First-principles data

Li on Ga's site next to N on O's site in beta-Ga2O3 (C2/m) (charge +1, spin 1, on the Ga site with 4 O at a mean 1.84 Å and the O site with 3 Ga at a mean 1.91 Å, about C1 symmetry, nucleus: Ga with 4 O at 1.80 to 1.99 Å, 2.74 Å from the atom with the most spin) was studied in DD-PBE0 on HSE06 geometries (remark: the isotropic part lacks core polarization), where its ⁶⁹Ga isotropic hyperfine coupling equals 59.9 MHz and its Ga-69 dipolar hyperfine constant A_dip (A∥ = A_iso + 2A_dip) equals 6.89 MHz.

The (Mn_Ga–F_i) defect complex in wurtzite gallium nitride (charge -1, spin 2, about Cs symmetry, nucleus: Ga with 4 N at 1.94 to 1.95 Å, 3.19 Å from the atom with the most spin, mean of 2 alike) was studied in r²SCAN on HSE06 geometries (remark: the isotropic part lacks core polarization; in a test radical the isotropic part was over 25% off the all-electron value), where its ⁶⁹Ga isotropic hyperfine coupling equals 19.7 MHz and its Ga-69 dipolar hyperfine constant A_dip (A∥ = A_iso + 2A_dip) equals 1.09 MHz.

W on Ga's site in zinc-blende GaAs (F-43m) (charge 0, spin 1/2, about D2d symmetry, nucleus: Ga with 4 As at 2.45 to 2.46 Å, 8.02 Å from the atom with the most spin, mean of 4 alike) was studied in r²SCAN on HSE06 geometries (remark: the ground state is unsure; the isotropic part lacks core polarization; in a test radical the isotropic part was over 25% off the all-electron value), where its ⁶⁹Ga isotropic hyperfine coupling equals 7.71 MHz and its Ga-69 dipolar hyperfine constant A_dip (A∥ = A_iso + 2A_dip) equals 0.53 MHz.